Simulation summary

single Pt-for-Co substitution 0.9 Å under the mixed Co–Si termination of CoSi(100)
functional: BEEF-vdW on rescaled rev-vdW-DF2 geometries
remark: the same calculation in rev-vdW-DF2 missed its lab check on pure metals; the clean slab may be magnetic
Pt_Co defect formation energy (μ_Pt from solid Pt, μ_Co from ferromagnetic bulk Co): -0.06 eV

stepped Mo(321) with one Mo atom at a depth of 0.7 Å replaced by Ta
functional: r2SCAN+rVV10 on rescaled rev-vdW-DF2 geometries
remark: the same calculation in rev-vdW-DF2 missed its lab check on pure metals
Ta-for-Mo substitution energy vs. solid tantalum and molybdenum: -0.52 eV
segregation energy E_seg with respect to the same type of site at a depth of 4.0 Å (negative if this site is favoured): 0.02 eV

Cu-substituted tetragonal MoSi2(110) (one Mo site, 4.6 Å below the Mo/Si-terminated surface)
functional: r2SCAN+rVV10 on rescaled rev-vdW-DF2 geometries
remark: the same calculation in rev-vdW-DF2 missed its lab check on pure metals
Cu-for-Mo substitution energy vs. solid copper and molybdenum: 3.49 eV

P in place of one Ti atom in the top plane of the Si/Ti-terminated C54-TiSi2(131) surface, axes a < b < c
functional: rev-vdW-DF2
remark: this method missed its lab check on pure metals; metastable, as the impurity lies lower away from the site
reaction energy of P-for-Ti substitution by PH3 gas, with 3/2 H2(g) and solid Ti as by-products: 0.78 eV
segregation energy E_seg with respect to the same type of site at a depth of 4.6 Å (negative if this site is favoured): -2.52 eV

S in place of one Si atom 3.5 Å below the Ni-terminated δ-Ni2Si(100) surface, axes b < a < c
functional: RPBE on rescaled rev-vdW-DF2 geometries
remark: the same calculation in rev-vdW-DF2 missed its lab check on pure metals; the clean slab may be magnetic
substitution energy of S for Si (S referenced to gas-phase H2S minus H2, Si to solid Si): 2.05 eV

Ni/Si-terminated NiSi(111) with one Si atom 0.3 Å below the surface replaced by As, axes chosen so that b < a < c
functional: rev-vdW-DF2
remark: this method missed its lab check on pure metals
reaction energy of As-for-Si substitution by AsH3 gas, with 3/2 H2(g) and solid Si as by-products: -1.08 eV
segregation energy E_seg with respect to the same type of site at a depth of 4.9 Å (negative if this site is favoured): -0.94 eV

As_Rh substitutional defect in the outermost plane of the stepped Rh(211) facet
functional: BEEF-vdW on rescaled rev-vdW-DF2 geometries
remark: the same calculation in rev-vdW-DF2 missed its lab check on pure metals
reaction energy of As-for-Rh substitution by AsH3 gas, with 3/2 H2(g) and solid Rh as by-products: -2.87 eV
segregation energy E_seg with respect to the same type of site at a depth of 4.5 Å (negative if this site is favoured): -2.14 eV

Si in place of one Mo atom 0.6 Å below the Si-terminated Mo3Si(110) surface
functional: BEEF-vdW on rescaled rev-vdW-DF2 geometries
remark: the same calculation in rev-vdW-DF2 missed its lab check on pure metals
Si-for-Mo substitution energy vs. solid silicon and molybdenum: 0.98 eV
segregation energy E_seg with respect to the same type of site at a depth of 4.1 Å (negative if this site is favoured): -0.05 eV